NiTaTe2 [Pmna], free-standing 2D crystal, 1-layer by rVV10 => DOS near E_F (about ±0.2 eV) 0.537 states/eV per atom